{"compound": "TbFeSi", "space_group": "P4/nmm, No. 129", "method": "r2SCAN+DMFT at 600 K with a fixed double counting", "remark": "4f levels left out", "daylight transmittance of a metal's 10 nm film by DMFT [%]": 35, "paramagnet's gap in DMFT's optics [eV]": 0.0, "weight of the conductivity under 0.5 eV by DMFT, as a share of the bands' [%]": 94, "absorption coefficient at 5000 nm by DMFT [per μm]": 23.9, "reflectance at 5000 nm by DMFT [%]": 81, "solar absorptance of a flat surface by DMFT [%]": 48.7}
{"compound": "Mn₅Co₆Ga", "space_group": "Cmmm, No. 65", "method": "r2SCAN+DMFT at 600 K with a fixed double counting", "daylight transmittance of a metal's 10 nm film by DMFT [%]": 17, "paramagnet's gap in DMFT's optics [eV]": 0.0, "weight of the conductivity under 0.5 eV by DMFT, as a share of the bands' [%]": 43, "absorption coefficient at 5000 nm by DMFT [per μm]": 25.6, "reflectance at 5000 nm by DMFT [%]": 82, "solar absorptance of a flat surface by DMFT [%]": 33.6}
{"compound": "Mn₃FeGe₂", "space_group": "Ibam, No. 72", "method": "r2SCAN+DMFT at 600 K with a fixed double counting", "daylight transmittance of a metal's 10 nm film by DMFT [%]": 24, "paramagnet's gap in DMFT's optics [eV]": 0.0, "weight of the conductivity under 0.5 eV by DMFT, as a share of the bands' [%]": 73, "absorption coefficient at 5000 nm by DMFT [per μm]": 21.1, "reflectance at 5000 nm by DMFT [%]": 79, "solar absorptance of a flat surface by DMFT [%]": 44.7}
{"compound": "CoCr₂Se₄", "space_group": "C2/m, No. 12", "method": "r2SCAN+DMFT at 600 K with no U on the anions and a fixed double counting", "remark": "as a metal, which may be false", "daylight transmittance of a metal's 10 nm film by DMFT [%]": 35, "paramagnet's gap in DMFT's optics [eV]": 0.0, "weight of the conductivity under 0.5 eV by DMFT, as a share of the bands' [%]": 55, "absorption coefficient at 5000 nm by DMFT [per μm]": 17.4, "reflectance at 5000 nm by DMFT [%]": 75, "solar absorptance of a flat surface by DMFT [%]": 56}
{"compound": "Co₂TiSi", "space_group": "Fm3̄m, No. 225", "method": "r2SCAN+DMFT at 600 K with a fixed double counting", "daylight transmittance of a metal's 10 nm film by DMFT [%]": 18, "paramagnet's gap in DMFT's optics [eV]": 0.0, "weight of the conductivity under 0.5 eV by DMFT, as a share of the bands' [%]": 78, "absorption coefficient at 5000 nm by DMFT [per μm]": 24.4, "reflectance at 5000 nm by DMFT [%]": 84, "solar absorptance of a flat surface by DMFT [%]": 49}